Simulation summary

Calculations on Ru$_{4}$Ir$_{3}$ [R$\bar{3}$m, #166] with PBE yield a mean density of states in a window of roughly ±0.2 eV centred on E$_{F}$ of 0.924 states/eV per atom.
With MACE-MPA-0 (machine-learned potential), we obtain for CaSnZr$_{2}$O$_{6}$ [Pmm2, #25] (remark: doubtful: it relaxed to a cell whose proportions differ from the given one's by over 8%) a G$_{Hill}$ of 22.08 GPa and a VRH Young's modulus of 60.62 GPa.